Computed values

crystal, space group, case, functional, remark, result
trigonal Rb3NaCr2O8, "P-3m1, no. 164", -, hybrid DFT (HSE06), -, calculated E_g^dir 4.54 eV
orthorhombic W3CrB4, "Amm2, no. 38", -, DFT (r2SCAN), -, ΔH_f -0.39 eV/atom
chalcopyrite magnesium silicon arsenide, -, -, an optimally tuned hybrid (PBE-based), -, SR exact-exchange weight from optimal tuning 28.9 %; Wannier spread Ω of the orbital used for tuning 3.28 Å²
monoclinic Pr2MnZrO6, "P21/c, no. 14", -, r2SCAN+U, -, bulk modulus B 154 GPa
monoclinic Cu2SiSe3, "Cc, no. 9", -, ensemble Monte Carlo (on r2SCAN's valleys corrected by HSE06), -, drop in electron drift velocity from its peak to its value at twice the peak field 27 %; maximum of the electron velocity–field curve 1.54 10⁷ cm/s; field required for 90% of maximum electron velocity 7.9 kV/cm; electron drift mobility in the field direction from Monte Carlo simulation 2600 cm2/V·s; electron ⟨E⟩ at 20 kV/cm 0.230 eV; transient electron drift velocity averaged over the initial 50 nm at 20 kV/cm 1.68 10⁷ cm/s
monoclinic Mg3FeO4, "C2/m, no. 12", -, r2SCAN+U, -, atomic volume 9.6 Å³ per atom
monoclinic HfGe2O6, "C2/c, no. 15", -, r2SCAN+rVV10, -, atomic volume 13.9 Å³ per atom
monoclinic PbZrO4, "P2/c, no. 13", temperature: 300, Boltzmann equation in r2SCAN, -, "average lattice thermal conductivity at room temperature (r2SCAN) 8.86 W m-1 K-1; r2SCAN BTE phonon thermal conductivity κ_ph in the direction of poorest heat conduction at room temperature 6.82 W m-1 K-1; κ_L anisotropy (max/min) at room temperature from the r²SCAN phonon BTE 1.52; average relative linewidth ⟨Γ/ω⟩ at room temperature from the r2SCAN phonon Boltzmann equation 1.75 %; Wigner coherence term as a fraction of the total lattice thermal conductivity at room temperature (r2SCAN, Boltzmann transport) 4.16 %"
Ca4TiN4, P-1, -, hybrid DFT (HSE06), -, calculated E_gap 2.48 eV
monoclinic Ge2Se3, "P21/c, no. 14", (100) facet, r2SCAN+rVV10, -, ionization potential 5.75 eV
orthorhombic magnesium hydroxyfluoride, "Pnma, no. 62", (011) facet, DFT (r2SCAN), -, γ_surf 0.75 J/m²
monoclinic Mg2CoNb2O8, "C2/c, no. 15", -, hybrid DFT (HSE06), without scattering by spins, lattice thermal conductivity along the a axis at room temperature from the Boltzmann transport equation with HSE06 4.05 W m-1 K-1; κ_lat along the b axis at room temperature from the phonon Boltzmann equation in HSE06 4.28 W m-1 K-1; phonon thermal conductivity along c at room temperature from Boltzmann transport calculations with the HSE06 hybrid functional 5.65 W m-1 K-1; orientation-averaged phonon thermal conductivity at room temperature excluding phonon-isotope scattering (BTE with the HSE06 hybrid functional) 4.67 W m-1 K-1; maximum directional lattice thermal conductivity κ_lat at room temperature (BTE with HSE06 force constants) 5.76 W m-1 K-1
rhombohedral AuSiP, "R3m, no. 160", (01-12) facet, r2SCAN+rVV10, may be polar, γ_surf 1.22 J/m²
orthorhombic MgBeS2, "Pna21, no. 33", -, hybrid DFT (HSE06), -, calculated E_gap 5.13 eV
orthorhombic MgP2, "Pna21, no. 33", -, Boltzmann equation in r2SCAN, -, "Wigner coherence term as a fraction of the total lattice thermal conductivity at room temperature (r2SCAN, Boltzmann transport) 0.98 %; κ_L anisotropy (max/min) at room temperature from the r²SCAN phonon BTE 1.38; r2SCAN BTE phonon thermal conductivity κ_ph in the direction of poorest heat conduction at room temperature 10.82 W m-1 K-1; average relative linewidth ⟨Γ/ω⟩ at room temperature from the r2SCAN phonon Boltzmann equation 0.93 %; average lattice thermal conductivity at room temperature (r2SCAN) 12.57 W m-1 K-1"
Cu2ZnSiS4, Pmn21, -, a fit to the RPA's screening (on r2SCAN's bands), -, inverse screening radius 1.31 Å⁻¹